DFT results

Calculations on Zn3Ca2Ge [Pmc2_1, No. 26] with r2SCAN yield a compression modulus of 56 GPa.
Calculations on Ag4YLa [Cmmm, No. 65] with r2SCAN yield a compression modulus of 72 GPa.
With r2SCAN, we obtain for ScBaO2F [P4/mmm, No. 123] a compression modulus of 128 GPa.
With r2SCAN, we obtain for TiNaCsO3 [Cmcm, No. 63] a compression modulus of 62 GPa.
With r2SCAN, we obtain for ZrCaTeO6 [P-31c, No. 163] a compression modulus of 104 GPa.
With r2SCAN, we obtain for Ga2Zn2CaSr [P-3m1, No. 164] a compression modulus of 49 GPa.
With r2SCAN, we obtain for CuPt4Ni5 [C2/m, No. 12] a compression modulus of 220 GPa.
With r2SCAN, we obtain for Al6AuCa [P4/mmm, No. 123] a compression modulus of 80 GPa.
With r2SCAN, we obtain for V2MoO8 [C2/m] a compression modulus of 169 GPa.
Calculations on Mn2TiV3P6O24 [P1, No. 1] with r2SCAN+U yield a compression modulus of 141 GPa.
Calculations on AlP3O9 [Cc, No. 9] with r2SCAN yield a compression modulus of 76 GPa.
Calculations on double perovskite HfMgLa2O6 with r2SCAN yield a compression modulus of 151 GPa.
Calculations on orthorhombic YP5O14 with r2SCAN yield a compression modulus of 72 GPa.
Calculations on Tl2Te3 [C2/c, No. 15] with r2SCAN+rVV10 yield a compression modulus of 26 GPa.
With r2SCAN, we obtain for MoNbZr2C4 [R3m, No. 160] a compression modulus of 277 GPa.
Calculations on C22H42 [P-1] with r2SCAN+rVV10 yield a compression modulus of 11 GPa.
With r2SCAN+rVV10, we obtain for AgLaBaTe3 [P2_1/m, No. 11] a compression modulus of 35 GPa.
Calculations on CrW6V [Cmmm, No. 65] with r2SCAN yield a compression modulus of 298 GPa.
Calculations on AuNbHf [P4/nmm, No. 129] with r2SCAN yield a compression modulus of 158 GPa.
With r2SCAN, we obtain for GaIr4MgSc2 [P4/mmm, No. 123] a compression modulus of 189 GPa.
With r2SCAN, we obtain for Au6Ba2Ge [P-3m1, No. 164] a compression modulus of 69 GPa.
With r2SCAN, we obtain for PtIrLa4 [C2/m, No. 12] a compression modulus of 38 GPa.
With r2SCAN, we obtain for Ag3PSe4 [Pmn21] a compression modulus of 42 GPa.
With r2SCAN, we obtain for FeLaN2 [P3_121, No. 152] a compression modulus of 136 GPa.
With r2SCAN, we obtain for SnLaCa [I4/mmm, No. 139] a compression modulus of 44 GPa.
Calculations on Fe4GdB [P6/mmm, No. 191] with r2SCAN yield a compression modulus of 146 GPa.
With r2SCAN, we obtain for ZnAu3 [R1] a compression modulus of 144 GPa.
With r2SCAN, we obtain for Ag4Mg6Ba [P-6m2, No. 187] a compression modulus of 47 GPa.
With r2SCAN, we obtain for PdMoZrHf [F-43m, No. 216] a compression modulus of 164 GPa.
Calculations on Al2NiZr3C [Fd-3m, No. 227] with r2SCAN yield a compression modulus of 155 GPa.
Calculations on NiTe [R-3m, No. 166] with r2SCAN+rVV10 yield a compression modulus of 48 GPa. Experiment gives NiTe (P63/mmc) a bulk modulus of 103 GPa.
With r2SCAN+U, we obtain for SrCoRuO6 [P312] a compression modulus of 107 GPa.